Computed values

Bi adatom on Pt(111), no chemical reaction with the support by PBEsol (remark: the same calculation in r2SCAN+rVV10 missed its lab check) → E_b = E_slab + E_atom − E_slab+atom 4.79 eV
amorphous oxide of In and Ga in the atomic ratio 1:5, Ga atom (neighbours O at 1.80, 1.80, 1.82 and 1.90 Å; nearest metal Ga at 2.82 Å; 3.75 Å from the defect) at an O vacancy (charge +2; the missing O was bonded to 4 Ga; nearest metals Ga at 2.2 Å, Ga at 2.3 Å, Ga at 3.1 Å, Ga at 3.1 Å and Ga at 3.1 Å) by r²SCAN (remark: not checked against measurements; a learned potential made the glass; includes a lasting rearrangement of the glass; without the cell's charged background, about 0.2 eV higher per unit of positive charge; with the core hole its sign may differ) → Ga 1s binding energy shift in the initial-state approximation, relative to the Ga mean in the pristine film -0.63 eV, Ga 1s binding energy shift in the initial-state approximation, relative to the same atom without the defect -0.51 eV
2H-AlN, Ga-vacancy pair (Ga(Al)–V(Al)), charge 0, spin 3/2, about Cs symmetry, nucleus: Al with 4 N at 1.87 to 1.89 Å, 1.88 Å from the atom with the most spin, mean of 2 alike by PBEsol on HSE06 geometries (remark: the isotropic part lacks core polarization) → ²⁷Al Fermi contact coupling A_iso -6.39 MHz, ²⁷Al dipolar hyperfine coupling b (A_∥ = a_iso + 2b) 0.41 MHz
bilayer of GaSe-type Ga2SSe (Se-Ga-Ga-S from the bottom) on HfS2 midway between AbC AbbA and AbC BccB stacking, stacking listed bottom to top, anions in uppercase, layers strained to a common in-plane lattice constant by HSE06-D3(BJ) on r²SCAN+rVV10 geometries (remark: not checked against measurements; sensitive to the layer spacing, which this method didn't relax) → energy relative to AbC AbbA stacking 26.54 meV per unit cell